1. Cu₀.₁₂₅Ag₀.₈₇₅AlSe₂ (I4̄2d), configurationally random alloy: HSE06 calculated band gap 2.2 eV
2. (Gd₀.₂₅Y₀.₇₅)₂WO₆ (P2₁2₁2₁), configurationally random alloy: HSE06 calculated band gap 5.0 eV
3. CdSSe (88.6% Se) (P6₃mc), configurationally random alloy: HSE06 calculated band gap 1.6 eV
4. (Lu₀.₃₇₅Gd₀.₆₂₅)₂O₃ (Ia3̄), configurationally random alloy: HSE06 calculated band gap 5.2 eV